DFT results

P42/mnm GeO2(101) on R-3c CaCO3(0001) by r2SCAN+rVV10 with HSE06 band edges => hole barrier from GeO2 into CaCO3 -0.45 eV, electron barrier from CaCO3 into GeO2 -3.84 eV
GdNbO4(010) [C2/c] with a Ge2Sb2Te5(0001) [P-3m1] overlayer by r2SCAN+rVV10 with HSE06 band edges (remark: 4f levels left out) => hole barrier from Ge2Sb2Te5 into GdNbO4 3.28 eV, electron barrier from GdNbO4 into Ge2Sb2Te5 -1.58 eV
AlN(10-10) [P6_3mc] with a LaLuO3(111) [Pnma] overlayer by r2SCAN+rVV10 with HSE06 band edges => hole barrier from LaLuO3 into AlN -0.34 eV, electron barrier from AlN into LaLuO3 0.57 eV
InSe(0001) [P6_3/mmc] with a Cs2SnCl6(111) [Fm-3m] overlayer by r2SCAN+rVV10 with HSE06 band edges => hole barrier from Cs2SnCl6 into InSe -1.94 eV, electron barrier from InSe into Cs2SnCl6 0.85 eV
I-42d AgGaTe2(101) on I-42d AgInSe2(101), fit 2 by r2SCAN+rVV10 with dielectric-dependent hybrid r2SCAN band edges (remark: not checked against measurements) => hole barrier from AgGaTe2 into AgInSe2 0.64 eV, electron barrier from AgInSe2 into AgGaTe2 0.75 eV
R3m InGaZnO4(11-20) on R-3m LiCoO2(0001) by r2SCAN+rVV10 with HSE06 band edges => hole barrier from InGaZnO4 into LiCoO2 -1.00 eV, electron barrier from LiCoO2 into InGaZnO4 -2.26 eV
GaN(110) [F-43m] with a Ga2AsP(112) [P-4m2] [zincblende (110)] overlayer by r2SCAN+rVV10 with HSE06 band edges => hole barrier from Ga2AsP into GaN 1.48 eV, electron barrier from GaN into Ga2AsP 0.23 eV
CdSnP2(110) [I-42d] with a CuInSe2(110) [I-42d] overlayer by r2SCAN+rVV10 with dielectric-dependent hybrid r2SCAN band edges (remark: not checked against measurements) => hole barrier from CuInSe2 into CdSnP2 0.13 eV, electron barrier from CdSnP2 into CuInSe2 -0.38 eV